According to HSE06+D3(BJ), an ultrathin sheet of Hf1 S1 Se3 Ta1 in Pm, No. 6 (layer number N = 1) has a calculated band gap E_g of 0.00 eV.
According to r2SCAN, Ca2 In4 O9 Sr1 in R32, No. 155 has an average electron effective mass of 0.32 m0.
At the rVV10 level, HfNb2Se6 in C2/m (remark: without LO-TO splitting) shows a highest Γ-point phonon frequency of 265 cm^-1.
According to r2SCAN+D3(BJ), the point defect Hg_Ag (site 2 of 2) in Ag3 O8 Pd1 Sc3 in C2/m, No. 12 (site fraction 1/6) has a calculated widest gap in the density of states around E_F of 0.631 eV and a calculated occupied-unoccupied gap of 0.000 eV.
According to vdW-DF2, Ti4Mn16Al3Ga in P-43m (remark: doubtful: it includes the strain energy of another functional's geometry) has an enthalpy of formation of -0.18 eV per atom.
According to optPBE-vdW, Ag1 Cu4 Ga2 Li1 S8 in Amm2, No. 38 has a N(E) within ~0.4 eV of E_F of 0.631 states/eV per atom.
According to r2SCAN+D3(BJ), the point defect Rb_Sr (8-fold site) in β-strontium orthosilicate in P2_1/c, No. 14 (site fraction 1/8) has a substitution energy E_sub of 5.66 eV.
At the r2SCAN level, the point defect Pd_Sb in enargite-type Cu3SbS4 (site fraction 1/4) shows a substitution energy E_sub of 0.48 eV.